## HfRh2Co in P4/mmm
MACE-MPA-0 (machine-learned potential) results
atomic volume: 14.7 Å^3/atom